Computed values

ScLaP (I4/mmm, #139), (100) surface plane, film thickness 4.2 Å
functional: r2SCAN+SOC
work function Φ: 2.87 eV

Y2GeCl2, neutral Cl-on-Ge antisite in a sheet, 45-atom cell
functional: DFT-LDA
work function Φ: 4.27 eV

AlNiPt₂Co₂, (010) thin film, film thickness ~7 Å, plane indexed on the ordered lattice
functional: DFT-LDA
work function Φ: 5.06 eV

In₄Rh₂Ir (R3̄m, #166), (101̄1) surface plane, film thickness 11.5 Å
functional: HSE06 hybrid DFT
work function Φ: 4.10 eV

TaPt3Ni (C2/c), (001) surface, 6.7 Å film
functional: r2SCAN meta-GGA
work function Φ: 5.12 eV

Ni₂RhSc₃ (P4/mmm, #123), (110) surface plane, film thickness 6.6 Å
functional: r2SCAN+rVV10
work function Φ: 3.89 eV

Mo₃TaTi (Fmm2, #42), (100) surface plane, film thickness 9.5 Å
functional: r2SCAN+SOC
work function Φ: 3.77 eV

NiCuIn4, (101) film, about 7 Å thick ({111} on the underlying cubic axes), with Sn for the outermost In
functional: r2SCAN meta-GGA
work function Φ: 4.44 eV

Nb3Ga2C (P4132), (001) surface, 5.3 Å film
functional: WC
work function Φ: 3.79 eV

Y2InN (Cmcm), (001) surface, 4.8 Å film
functional: DFT (PBEsol)
work function Φ: 2.99 eV

LaCoIrGe2 (I-4m2), (100) surface, 6.1 Å film
functional: r2SCAN+rVV10
work function Φ: 3.85 eV

TaHf₅C₆, (010) thin film, ~15 Å slab cut parallel to {110} of the cubic parent structure, with Si occupying the outermost C sites
functional: r2SCAN meta-GGA
work function Φ: 4.85 eV

Pd₂PtY₃Mg₃ (P6̄2m, #189), (101̄0) surface plane, film thickness 19.0 Å
functional: DFT-LDA
work function Φ: 3.35 eV

Ga₃MnCa₃Ge₂, (101̄0) thin film, roughly 12 angstroms thick, using the ordered phase's crystallographic axes, outermost calcium atoms replaced by yttrium
functional: HSE06 hybrid DFT
work function Φ: 3.09 eV

AlCu₇ (R3̄m, #166), (112̄0) surface plane, film thickness 3.9 Å
functional: DFT-LDA
work function Φ: 4.77 eV

VTaN (P3m1, #156), (112̄0) surface plane, film thickness 6.0 Å
functional: r2SCAN meta-GGA
work function Φ: 3.65 eV